1. RuCl₂(CO)₃(ads) on RuAl(110) with Al/Ru termination: detailed balance with unit sticking on rev-vdW-DF2 (remark: this method missed its lab check on binding energies) log10 of the desorption rate constant in s⁻¹ (200 °C) -32.5, log10 of the desorption rate constant in s⁻¹ (300 °C) -23.4, log10 of the desorption rate constant in s⁻¹ (400 °C) -17.1
2. SiF4 adsorbed on Si/Ti-terminated C54-TiSi2(131) (axes a < b < c): detailed balance with unit sticking on optB88-vdW//rev-vdW-DF2 (remark: the same calculation in rev-vdW-DF2 missed its lab check on binding energies) log10 of the desorption rate constant in s⁻¹ (200 °C) 9.5, log10 of the desorption rate constant in s⁻¹ (300 °C) 10.4, log10 of the desorption rate constant in s⁻¹ (400 °C) 11.0
3. adsorbate cyclo[CH₂CH₂CH₂CH₂CH₂] on a Ti₅Si₃(0001) slab with Si and Ti both in the terminating layer: detailed balance with unit sticking on rev-vdW-DF2 (remark: this method missed its lab check on binding energies; the program warned about an electronic state) log10 of the desorption rate constant in s⁻¹ (200 °C) 10.7, log10 of the desorption rate constant in s⁻¹ (300 °C) 11.8, log10 of the desorption rate constant in s⁻¹ (400 °C) 12.6
4. HCN/Pt(111) adsorption system: detailed balance with unit sticking on RPBE//rev-vdW-DF2 (remark: the same calculation in rev-vdW-DF2 missed its lab check on binding energies) log10 of the desorption rate constant in s⁻¹ (200 °C) 12.1, log10 of the desorption rate constant in s⁻¹ (300 °C) 12.8, log10 of the desorption rate constant in s⁻¹ (400 °C) 13.3